cubic Laves phase SrPd2 (Fd-3m); revPBE; ΔHf -0.61 eV per atom
Zn8S5Se3 (P3m1); PET-OMat-S (machine-learned potential); ΔHf -0.77 eV per atom
K4CuAs2 (R-3m); PET-OMat-S (machine-learned potential); ΔHf -0.33 eV per atom
GaAlN2 (Cm), 56% unlike-species pairs, Cm ordering; PBE+D3 (remark: doubtful: it includes the strain energy of another functional's geometry); ΔHf -1.02 eV per atom
sinoite (Si2N2O); SevenNet-0 (machine-learned potential); ΔHf -1.69 eV per atom; vs lab value: formation enthalpy -887.5 kJ/mol (sinoite, 298.15 K)
Al5P3As2 (R3m); PET-OMAD-S (machine-learned potential); ΔHf -0.51 eV per atom
LaLuAl2O6 (P4/nbm); r²SCAN (remark: doubtful: it includes the strain energy of another functional's geometry); ΔHf -3.55 eV per atom
KLaHf2O6 (Amm2); PBE (remark: doubtful); ΔHf -3.31 eV per atom
WMoN2 (C2/c); PBE (remark: doubtful: the cells may differ in a second way, such as a distortion that only some of them made, so their differences needn't come from the stated change); ΔHf -0.31 eV per atom
Al5InAsSb5 (Cm); PBE; ΔHf -0.19 eV per atom
Ge2VSbTe5 (P3m1); LDA (remark: doubtful: it includes the strain energy of another functional's geometry); ΔHf -0.08 eV per atom
In3N2As (Imm2); PBE+D4; ΔHf 0.06 eV per atom
LiVBr4 (I41md); r²SCAN (remark: doubtful: it includes the strain energy of another functional's geometry); ΔHf -1.40 eV per atom
Mg2PCl (P-6m2); PBEsol; ΔHf -0.96 eV per atom
ZrSiC2 (P3m1); PET-MAD-S 1.6 (machine-learned potential); ΔHf -0.16 eV per atom
AuLiTe4 (P2/c); MACE-MPA-0 (machine-learned potential); ΔHf -0.29 eV per atom